According to r²SCAN+rVV10 with HSE06 band edges, the V_Cd defect in Cd4TeSe3 in #215 (optimal growth conditions for forming the defect) (remark: further charges may be stable) has a defect formation energy at mid-gap of 1.93 eV.